When a sheet of TiS2I2 is calculated with vdW-DF-C09, the ionization energy is 5.7 eV.